Q: What does PBEsol give for Ni$_3$Sn$_4$ (space group #12) (under biaxial strain of +1.6% in the (010) plane)?
A: The maximum distance from Ni to its first-shell neighbors is 2.780 Å and the perpendicular strain ε$_⊥$ along the (010) normal is -1.607 %.

Q: What does HSE06 give for ordered ZrSe$_{0.25}$Te$_{1.75}$ (space group #156)?
A: The calculated E$_{gap}$ is 0.00 eV.

Q: What does PBEsol give for SnHfSiO6 (space group P2) (-1% biaxial strain in the (001) plane)?
A: The strain energy is 0.915 meV/atom and the average of the two in-plane principal stresses (tension taken as positive) is -0.740 GPa.

Task: estimate the PBE+U result for Cd$_4$Cr$_2$O$_7$ (space group #194).
Answer: V/N 14.4 A^3/atom